Task: estimate the r2SCAN+rVV10 result for initially clean, unterminated 4H-SiC(11-20) after adsorbing 29.8 nm⁻² of O (in-plane supercell area: 1.07 nm2) (remark: a rebuilt layer, which a real surface needn't reach; from a provisional projection).
Answer: ICOHP_avg,before of retained Si–C back bonds for surface Si that ends up bonded to 1 added O -7.08 eV and mean ICOHP per intact Si–C back bond in the modified surface, surface Si carrying 1 added O -6.79 eV